DFT results

β-Si₃N₄ (P6₃/m, No. 176), Nb at the Si position (Nb_Si), charge state +1 by DFT (r2SCAN) -> mean Bader charge on 4 N atoms at 1.9 Å from the defect centre -1.98 e, net Bader charge of one nitrogen atom located 2.9 Å from the centre of the defect -2.30 e, mean Bader charge on 3 Si atoms at 3.0 Å from the defect centre 3.09 e, mean Bader charge on 2 Si atoms at 3.1 Å from the defect centre 3.08 e, mean Bader charge on 3 Si atoms at 3.2 Å from the defect centre 3.08 e, net Bader charge of one nitrogen atom located 3.2 Å from the centre of the defect -2.31 e